Computed values

At the DFT (PBEsol) level, the (0001) facet of Sc6Sn2O [P-3m1] (5.1 Å slab) shows a surface energy of 1.3 J/m2.
According to r2SCAN+SOC, a sulfur dopant on a phosphorus site in CaRhP [P213] (1 of 8 replaced) has a density of states within about 0.4 eV of the Fermi level of 0.297 states/eV per atom.
According to DFT (PBEsol), the (010) facet of Ga3AlSeTe5 [Cm] (4.1 Å slab) has a surface energy of 0.3 J/m2.
According to HSE06 hybrid DFT, the (010) facet of MnFe5Al6 [Cmmm] (6.1 Å slab) has a density of states within about 0.2 eV of the Fermi level of 0.234 states/eV per atom, a spin polarisation near the Fermi level of 15.85 % and a largest spin moment on one atom of 3.661 μB.
At the HSE06 hybrid DFT level, a copper dopant on a tungsten site in WRh3 [P63/mmc] (1 of 6 replaced) shows a density of states within about 0.4 eV of the Fermi level of 0.575 states/eV per atom.
According to DFT (PBEsol), a neutral missing silicon atom (site 12 of 13) in ordered Sn0.1875Si0.8125 [Cm] (48 atoms/cell) (remark: doubtful: a label or description may not fit the structure that was computed) has a mean outward shift of the defect site's first shell of neighbours of -0.564 Å.
At the PET-OMat-S (machine-learned potential) level, a gallium dopant on a germanium site in GeSi5 [Amm2] (1 of 12 replaced) shows a substitution energy of 0.3 eV.
According to HSE06 hybrid DFT, a cadmium dopant on a zinc site in Sr2ZnNSb [P21/m] (1 of 8 replaced) has a computed widest gap near the Fermi level of 1.021 eV and a computed gap between filled and empty levels of 1.021 eV.
At the MS-PBEl level, Y2Au2Bi [P4/mbm] (remark: doubtful: it includes the strain energy of another functional's geometry) shows a formation energy of -0.9 eV/atom.
According to HSE06 hybrid DFT, the (110) facet of Ba2AuP [Fm-3m] (8.3 Å slab) has a mean distance to the nearest neighbour of 3.334 Å, a distance between the film's outermost nuclei of 5.844 Å and a shortest distance between two atoms of 3.279 Å.
According to DFT (PBEsol), the (010) facet of LiCdInSe3 [Cm] (8.4 Å slab) has a surface energy of 0.4 J/m2.
At the rVV10 level, a neutral missing selenium atom (site 1 of 2) in NbWS3Se [P3m1] (48 atoms/cell) shows a density of states within about 0.4 eV of the Fermi level of 0.445 states/eV per atom.
At the PET-OMat-S (machine-learned potential) level, K7NbAs4 [Pmn21] shows a formation energy of -0.5 eV/atom.
At the PET-MAD-S 1.6 (machine-learned potential) level, the (100) surface of Ir2Pt [I4/mmm] (5.5 Å film) shows a surface energy of 2.6 J/m2.
At the r2SCAN meta-GGA level, the (0001) facet of RbMo3Se3 [P63/m] (11.2 Å slab) shows a surface energy of 0.9 J/m2.
At the HSE06 hybrid DFT level, a film with its surfaces parallel to the (001) planes of Fe3Co4 (slab thickness ca. 10 Å, Miller indices {100} in the underlying cubic lattice, Ni substitution at the outermost Co positions) shows a computed band gap of 0.0 eV.